DFT results

- YbIr2Si2 in I4/mmm: r2SCAN meta-GGA bulk modulus 171 GPa
- Ir2TaLi in Fm-3m, no. 225: r2SCAN meta-GGA bulk modulus 243 GPa
- Au2SrO4 in I41/a, no. 88: r2SCAN+rVV10 bulk modulus 115 GPa
- Be5Fe in F-43m, no. 216: GGA-PBE bulk modulus 140 GPa
- Fe4LaSi3O12 in R-3, no. 148: r2SCAN+U bulk modulus 235 GPa
- SnTaS2 in P63/mmc: GGA-PBE bulk modulus 73 GPa
- BiCaCs in Pnma, no. 62: r2SCAN+rVV10 bulk modulus 22 GPa
- V3SiC in Cmcm, no. 63: r2SCAN meta-GGA bulk modulus 230 GPa